Q: What does WC give for a neutral S-site vacancy (next to 2 Bi and 1 Sb) in a sheet of BiSb3S3Te3 (supercell size: 20 atoms) (remark: doubtful)?
A: The conduction band minimum below the vacuum level is 4.28 eV.

Task: estimate the PBEsol result for a (100)-oriented orthorhombic GaInN2 surface [Pmn21] (slab thickness = 6.7 Å).
Answer: conduction band minimum below the vacuum level 4.63 eV

Task: estimate the PBEsol result for a (11-20)-oriented wurtzite CdS surface (slab thickness = 8.3 Å).
Answer: conduction band minimum below the vacuum level 4.26 eV
In experiments on CdS (P63mc), the electron affinity is 4.5 eV (approximate value).

Task: estimate the PBE result for a (11-20)-oriented rhombohedral ZnSiN2 surface [R3m] (slab thickness = 4.6 Å).
Answer: conduction band minimum below the vacuum level 4.53 eV